Calculated properties

transition-state theory on rev-vdW-DF2//r2SCAN+rVV10 gives the reaction O-ZrCl3* + NH3 → O-ZrCl2(NH2)* + HCl (co-reactant's ligand exchange; following O-H* + ZrCl4 → O-ZrCl3* + HCl; the grafted Zr is bonded to one O and one OH of the surface) on α-cristobalite SiO₂(101) terminated by 4.9 non-geminal single silanol groups per nm² (1.63 nm² cell) (remark: r2SCAN+rVV10 missed its lab check on barriers; the products lie above the transition state) a common logarithm of the barrier-crossing frequency per free site, in s⁻¹, from the gas at 1 Torr and 200 °C of -3.3, a common logarithm of the barrier-crossing frequency per free site, in s⁻¹, from the gas at 1 Torr and 300 °C of -2.3, a common logarithm of the barrier-crossing frequency per free site, in s⁻¹, from the gas at 1 Torr and 400 °C of -1.5, a base-10 logarithm of the rate constant (s⁻¹) at 100 °C, with the adsorbed state as the initial state of -7.8, a base-10 logarithm of the rate constant (s⁻¹) at 200 °C, with the adsorbed state as the initial state of -3.3 and a base-10 logarithm of the rate constant (s⁻¹) at 300 °C, with the adsorbed state as the initial state of -0.4.
transition-state theory on r2SCAN+rVV10 predicts that the reaction GaCl3(g) + H* → GaCl2* + HCl(g) (exchange with a surface group; the two bonds swap partners) at a surface Si atom on H-covered Si(001)-2×1 (2.36 nm² cell) (remark: not checked against measurements) has a common logarithm of the barrier-crossing frequency per free site, in s⁻¹, from the gas at 1 Torr and 400 °C of -1.9, a common logarithm of the barrier-crossing frequency per free site, in s⁻¹, from the gas at 1 Torr and 600 °C of -0.9, a common logarithm of the barrier-crossing frequency per free site, in s⁻¹, from the gas at 1 Torr and 800 °C of -0.2, a common logarithm of the barrier-crossing frequency per free site, in s⁻¹, from the gas at 1 Torr and 1000 °C of 0.3, a base-10 logarithm of the rate constant (s⁻¹) at 400 °C, with the adsorbed state as the initial state of 4.6 and a base-10 logarithm of the rate constant (s⁻¹) at 600 °C, with the adsorbed state as the initial state of 6.5.